1. K2AgF4 (space group P21/c): r2SCAN meta-GGA formation energy -2.30 eV/atom
2. Ti$_3$AlN$_4$ (space group Pm$\bar{3}$m, #221): r2SCAN meta-GGA volume 9.3 Å³/atom